| compound | system | theory | remark | result |
|---|---|---|---|---|
| oxygen incorporated interstitially at the boundary between (131) twins in the C54 phase of TiSi₂ | 2.74 solute atoms per nm², with a the shortest axis and c the longest | LAK + Landauer transport | the same calculation in r2SCAN missed its lab check on pure metals' clean boundaries; may not be converged | specific resistance added to the clean boundary's -0.12 fΩ m²; specific resistance 1.79 fΩ m²; mean electron reflection probability 52.9 %; Landauer conductance per area 0.2959 ×10¹⁵ S/m² |
| gas-phase silylation reaction Al(CH₃)₂Cl + Si₂H₆ → Al(SiH₃)(CH₃)Cl + SiH₃CH₃ | - | ωB97X-D3(BJ) | - | reaction entropy at 298 K and 1 bar 6.1 J/(mol K); zero-point contribution to the reaction enthalpy 3.2 kJ/mol |
| ZrO₂:Ca (3.12 cat%) in the monoclinic P21/c phase with compensating V_O on 1.56% of sites | in-plane lattice fixed to the polar phase's (001) plane at +2% biaxial strain, most stable orientation of this phase, one Zr₃₁CaO₆₃ special quasirandom structure | r2SCAN+rVV10 | - | density 5.685 g/cm³; effective polar phonon frequency 347 cm-1 |
| the reaction Al(CH3)ClF* → Al(CH3)Cl* + F* on Al-terminated γ-TiAl(110) | - | harmonic transition-state theory on RPBE//rev-vdW-DF2 | - | log10 of the forward rate constant in s⁻¹ (200 °C) 7.5; log10 of the forward rate constant in s⁻¹ (300 °C) 8.5; log10 of the forward rate constant in s⁻¹ (400 °C) 9.2; log10 of the backward rate constant in s⁻¹ (300 °C, per site at unit coverages) 11.6; log10 of the reaction probability per collision from the gas (300 °C) -0.2 |